First-principles data

Within PBEsol, with the gap widened to HSE06's, 2H-PbI2 (space group P-3m1) (carriers: electrons) is found to have an electronic permittivity with the gap widened to HSE06's of 5.6 and a static permittivity with the gap widened to HSE06's of 18.5.

Within PBEsol, with the gap widened to HSE06's, CsLuO2 (space group P63/mmc) (carriers: electrons) is found to have an electronic permittivity with the gap widened to HSE06's of 3.8 and a static permittivity with the gap widened to HSE06's of 20.2.

Within PBEsol, with the gap widened to HSE06's, Cs2KSb (space group F-43m) (carriers: electrons) is found to have an electronic permittivity with the gap widened to HSE06's of 6.4 and a static permittivity with the gap widened to HSE06's of 17.8.

PbBiTeI3 (space group P3m1) (carriers: electrons) was studied in PBEsol, with the gap widened to HSE06's, where its electronic permittivity with the gap widened to HSE06's equals 8.4 and its static permittivity with the gap widened to HSE06's equals 22.3.

Within PBEsol, with the gap widened to HSE06's, antifluorite Na2Te is found to have an electronic permittivity with the gap widened to HSE06's of 3.9 and a static permittivity with the gap widened to HSE06's of 7.0.

Within PBEsol, with the gap widened to HSE06's, rutile-type MgH2 (carriers: holes) is found to have an electronic permittivity with the gap widened to HSE06's of 3.7 and a static permittivity with the gap widened to HSE06's of 10.2.

Within PBEsol, with the gap widened to HSE06's, CsAgAu2S2 (space group C2/m) is found to have an electronic permittivity with the gap widened to HSE06's of 5.2 and a static permittivity with the gap widened to HSE06's of 7.7.

RbInSe2 (space group I4/mcm) (carriers: electrons) was studied in PBEsol, with the gap widened to HSE06's, where its electronic permittivity with the gap widened to HSE06's equals 5.0 and its static permittivity with the gap widened to HSE06's equals 8.6.